Computed values

* t-phase (P42/nmc) Hf0.5Zr0.5O2 with Ga and Sc dopants on 6.25% and 6.25% of the cation sites and compensating vacancies on 3.12% of the O sublattice, zero pressure, one Hf14Zr14Ga2Sc2O62 SQS: r2SCAN+rVV10 (remark: not checked against measurements) Hill-averaged bulk modulus 215 GPa, shear modulus (Voigt–Reuss–Hill average) 65 GPa